Calculated properties

We ran r2SCAN+SOC on ZrCoGe (Pnma) (+1% biaxial strain in the (001) plane) and found that its calculated band gap is 0.00 eV.